Computed values

DFT (r2SCAN) predicts that RbSbBF7 in P21 has a volume of 19.5 Å³/atom.
Boltzmann equation in r²SCAN predicts that ordered NaTa0.5Nb0.5S2 in Pmma has a mean lattice thermal conductivity at 300 K by the Boltzmann equation in r2SCAN of 12.69 W/(m K).
hybrid DFT (HSE06) predicts that Nb3ZnAgO9 in Cc has a computed least direct gap of 2.80 eV.
r²SCAN+D4 gives ZrGeTe in P4/nmm a plasmonic quality −ε1/ε2 at 633 nm of 0.00, a reflectance at 633 nm of 38 %, a share of sunlight that a flat surface absorbs of 55 % and a share of daylight that a film 10 nm thick passes of 32 %.
r²SCAN, from the optical spectrum gives ScIrSn4 in P4/nbm a plasma energy of the free electrons of 2.70 eV.
DFT (r2SCAN) gives VLa2LiO6 in P21/c a volume of 11.7 Å³/atom.
r²SCAN+D4 predicts that demicheleite-(I) (BiSI) in Pnma has a holes' least distance to the next band, among the states near their edge of 0.00 eV, a hole mass in the lightest direction of 0.98 mₑ, a hole mass in the heaviest direction of 1.93 mₑ and a holes' distance to the next band at their edge of 0.12 eV.
DFT-PBEsol gives Sc3ErO6 in Cc a density of 5.37 g/cm³.
DFT (r2SCAN) gives BaNdO(BO3) in P-6m2 a density of 5.53 g/cm³ and an energy above competing phases of 0 meV/atom.
r²SCAN+rVV10 gives rubidium tribromide in Cmcm a density of 3.77 g/cm³, an energy above competing phases of 29 meV/atom and a cohesive energy of 2.35 eV/atom.
DFT-PBEsol gives AlCaGe in P63/mmc a logarithmic mean energy of the phonons that couple of 16.1 meV and a product of λ and the phonons' mean square energy of 95 meV².
DFT (r2SCAN) predicts that Al3ZnCuSb4 in P-42m has a volume of 26.3 Å³/atom.
r²SCAN+D4 gives BiCdO2Br in Cmcm (remark: or more) a hole mass in the heaviest direction of 50 mₑ.
r²SCAN+rVV10 predicts that chalcopyrite CuBS2 has a formation energy of -0.46 eV/atom.
DFT (r2SCAN) gives BaHfV2O8 in C2/m a formation energy of -3.10 eV/atom.
DFT (r2SCAN) predicts that Ag3Na2CsP2 in R-3m (temperature: 300) has a lattice thermal conductivity in its best direction at 300 K by the Boltzmann equation in r2SCAN of 0.69 W/(m K), a lattice thermal conductivity in its worst direction at 300 K by the Boltzmann equation in r2SCAN of 0.58 W/(m K), a ratio of the best direction's lattice thermal conductivity to the worst's at 300 K by the Boltzmann equation in r2SCAN of 1.18, a mean lattice thermal conductivity with one isotope of each element at 300 K by the Boltzmann equation in r2SCAN of 0.62 W/(m K), a mean width of the phonons, as a share of their frequency, at 300 K by the Boltzmann equation in r2SCAN of 6.0 % and a free path beyond which half of the heat is carried at 300 K by the Boltzmann equation in r2SCAN of 4.8 nm.